{"compound": "an O vacancy with 2 N in place of 2 O beside it near the interface of amorphous SiO2 on amorphous InGaZnO4", "system": "3.3 Å into the amorphous InGaZnO4 from interface 1", "method": "HISS", "remark": "one site in one model; includes a wider rearrangement of the stack; an unsure charge correction; the same calculation in HSE06 missed its lab check", "(+6/+5) charge transition level above the a-InGaZnO4 VBM [eV]": 2.04}
{"compound": "vacant O site with NH introduced, near the interface of amorphous Al2O3 on amorphous InGaZnO4", "system": "0.4 Å deep in a-Al2O3, measured from interface 2", "method": "HISS", "remark": "one site in one model; the passivant doesn't stay bonded at the defect; includes a wider rearrangement of the stack; an unsure charge correction; the same calculation in HSE06 missed its lab check", "(+6/+5) charge transition level above the a-InGaZnO4 VBM [eV]": 1.37, "(+5/0) charge transition level above the a-InGaZnO4 VBM [eV]": 2.43}
{"compound": "interstitial O near the interface of amorphous HfO2 on amorphous InGaZnO4", "system": "3.2 Å into the amorphous HfO2 from interface 2, bonded to 1 Hf + 1 O at charge +2, bonded to 1 Ga + 2 In + 1 Zn at charge -2", "method": "HSE06 hybrid DFT", "remark": "one site in one model; the defect moves or rebonds away from this site; not converged with the cell's size; its depth differs with its charge; this method missed its lab check", "(+2/0) charge transition level above the a-InGaZnO4 VBM [eV]": 1.06, "E_c − E(+2/0), amorphous InGaZnO4 [eV]": 1.57, "(+2/0) charge transition level above the a-HfO2 VBM [eV]": 0.55, "E_c − E(+2/0), amorphous HfO2 [eV]": 5.00, "(0/-2) charge transition level above the a-InGaZnO4 VBM [eV]": 1.81, "E_c − E(0/-2), amorphous InGaZnO4 [eV]": 0.81}